{"compound": "Y₂Ag₂SeSTe₂", "space_group": "Cm, No. 8", "method": "PBEsol", "ΔE_mix vs. R3̄m YAgSeTe and R3̄m YAgSTe [meV per atom]": 9.404}